{"compound": "baddeleyite-type HfO2", "system": "Hf-site Si paired with Hf-site Y, charge 0, spin 1/2, about C1 symmetry, nucleus: Hf with 7 O at 2.01 to 2.27 Å, 2.12 Å from the atom with the most spin", "method": "HSE06", "remark": "a lower, rearranged state exists; the isotropic part lacks core polarization", "isotropic ¹⁷⁷Hf hyperfine coupling a [MHz]": -22.1, "axial ¹⁷⁷Hf hyperfine coupling b (A∥ = a + 2b) [MHz]": 0.81}